[r²SCAN+D3(BJ)] tetragonal AsB₂P in I4̄2d, -3% uniaxial strain along [110]: min. optical phonon freq. at Γ (imag. as negative) = 224.4 cm-1
[MACE-MPA-0 (machine-learned potential)] monoclinic As₂La₆PSb₃ in C2/m: min. optical phonon freq. at Γ (imag. as negative) = 74.22 cm-1
[HSE06 hybrid DFT] hexagonal BiSbSc₂ in P6₃/mmc, at 2 GPa: min. optical phonon freq. at Γ (imag. as negative) = 60.51 cm-1
[GGA-PBEsol] orthorhombic molybdenum tungsten nitride MoW₃N₄ in Amm2: min. optical phonon freq. at Γ (imag. as negative) = 92.08 cm-1
[N12] Hg4BeSeTe4 in R3m: min. optical phonon freq. at Γ (imag. as negative) = 17.69 cm-1
[r²SCAN+D3(BJ)-ATM] Ca3Ga2O6 in I4/mmm, at 6 GPa: min. optical phonon freq. at Γ (imag. as negative) = 100.7 cm-1, average high-frequency dielectric constant = 3.701, static refractive index n(0) averaged over directions = 1.924, Δn (ne − no) = -0.033
[r2SCAN meta-GGA] In7P2As3Sb2 in R3m, -2.25% uniaxial strain along [1-100]: min. optical phonon freq. at Γ (imag. as negative) = 22.81 cm-1
[r²SCAN+D3(BJ)] In3GaSe2S2 in R3m, +1% biaxial strain in the (0001) plane: min. optical phonon freq. at Γ (imag. as negative) = 19.70 cm-1
[HSE06 hybrid DFT] orthorhombic Sb₂Sc₃Se in Immm: min. optical phonon freq. at Γ (imag. as negative) = 66.49 cm-1
[HSE06+D3(BJ)] rhombohedral sodium platinum iodide Na₂PtI₆ in R3̄, +3% uniaxial strain along [11-20], other dimensions held: min. optical phonon freq. at Γ (imag. as negative) = 36.94 cm-1
[r2SCAN meta-GGA] GeTe2 in Fdd2, +1.5% biaxial strain in the (001) plane: min. optical phonon freq. at Γ (imag. as negative) = 12.59 cm-1
[r2SCAN meta-GGA] monoclinic sodium strontium lanthanum selenide NaSr₂LaSe₄ in P2/m, on the lattice of NaSr2LaS4: min. optical phonon freq. at Γ (imag. as negative) = 60.94 cm-1
[GGA-PBEsol] tetragonal LaAuZn₂Ga intermetallic in I4mm: min. optical phonon freq. at Γ (imag. as negative) = 52.69 cm-1
[HSE06 hybrid DFT] PbGaAlS4 in P4/nbm: min. optical phonon freq. at Γ (imag. as negative) = 19.23 cm-1
[HISS+SOC] tetragonal gold zinc chloride Au₂ZnCl₄ in I4̄2m: min. optical phonon freq. at Γ (imag. as negative) = -40.13 cm-1
[HSE06 hybrid DFT] L12 CdPt₃, on the lattice of Pt3In: min. optical phonon freq. at Γ (imag. as negative) = 112.9 cm-1